compound  case  method  remark  molecular adsorption energy (negative if bound) [eV]
clean W(110)  H2O adsorbed on a full inhibitor layer of hexamethyldisilazane (bound by SiMe3(NHSiMe3) → Si2C6H18N* + ½ H2; 2.0 per nm²), 1.48 nm² cell  RPBE//r2SCAN+rVV10  r2SCAN+rVV10 missed its lab check on layers' densities and losses; includes a rearrangement of the surface; some of the layer's molecules broke further as it was packed  -0.29
bare Ru(0001)  (2,4-dimethylpentadienyl)(ethylcyclopentadienyl)ruthenium adsorbed on a full inhibitor layer of trimethoxy(propyl)silane (bound by Si(nPr)(OMe)3 → SiC6H15O3* + ½ H2; 1.9 per nm²), 1.57 nm² cell  optB88-vdW//r2SCAN+rVV10  not checked against measurements  -0.92
clean TiN(100)  tricarbonyl(trimethylenemethane)ruthenium adsorbed on a full inhibitor layer of acetylacetone (enol) (bound by Hacac → C5H7O2* + ½ H2; 3.4 per nm²), 1.78 nm² cell  optB88-vdW//r2SCAN+rVV10  not checked against measurements; its electronic state is in doubt  -0.58
methylated amorphous SiO2 (a model of SiOCH), with 2.8 Si-CH3 and 1.4 OH per nm²  TiCl4 adsorbed, 1.45 nm² cell  ωB97M-V//r2SCAN+rVV10  not checked against measurements; one patch of a glass that a learned potential made; the slab may have a lower form  -0.62
a-Si3N4 with 4.3 NH2/nm² and 4.3 NH/nm²  benzaldehyde adsorbed, 1.16 nm² cell  optB88-vdW//r2SCAN+rVV10  not checked against measurements; one patch of a glass that a learned potential made; the slab has a lower form  -0.89
amorphous HfO2 with 6.7 OH per nm²  H2O adsorbed on a full inhibitor layer of chlorotrimethylsilane (bound by SiMe3Cl + H* → SiC3H9* + HCl; 2.5 per nm²), 1.19 nm² cell  r2SCAN+rVV10  this method missed its lab check on layers' densities and losses; one patch of a glass that a learned potential made  -1.01
clean Cu(111)  bis(tert-butylimido)bis(dimethylamido)molybdenum adsorbed, 1.48 nm² cell  rev-vdW-DF2//r2SCAN+rVV10  this method missed its lab check on desorption  -1.24
amorphous Al2O3 with 7.2 OH per nm²  BCl3 adsorbed, 1.11 nm² cell  HSE06-D3(BJ)//r2SCAN+rVV10  not checked against measurements; includes a surface proton's move; one patch of a glass that a learned potential made; the slab has a lower form  -1.97
clean Mo(110)  GaCl3 adsorbed on a full inhibitor layer of butanethiol (bound by BuSH → C4H9S* + ½ H2; 5.9 per nm²), less one molecule per cell,, 1.54 nm² cell  optB88-vdW//r2SCAN+rVV10  not checked against measurements  -0.54